r²SCAN run on C49-TiSi2 deposited on InAs(100) finished: interface energy = 0.37 J/m²
r²SCAN run on Hf5Si3 deposited on 3C-SiC(110) finished: interface energy = 2.09 J/m²
r²SCAN run on Ca5Si3 deposited on Si(100), with segregated P finished: interface energy = -0.16 J/m²
r²SCAN run on Nb3Au2 deposited on Ge(111) finished: interface energy = 0.35 J/m²
r²SCAN run on WRh3 deposited on GaAs(100) finished: interface energy = 0.60 J/m²
r²SCAN run on LaPb3 deposited on O-terminated diamond(100) finished: interface energy = -4.15 J/m²
r²SCAN run on Zr deposited on β-Ga2O3(100) finished: interface energy = -5.55 J/m²
r²SCAN run on Ti2AlN deposited on diamond(100) finished: interface energy = 1.36 J/m²
r²SCAN run on Y deposited on InAlAs2(001) finished: interface energy = -2.77 J/m²
r²SCAN run on C49-TiSi2 deposited on Si(111), with segregated Be finished: interface energy = 1.42 J/m²
r²SCAN run on CaSi deposited on Si(111), with segregated Ga finished: interface energy = 0.50 J/m²
r²SCAN run on Ta5Si3 deposited on Ge(100) finished: interface energy = 1.40 J/m²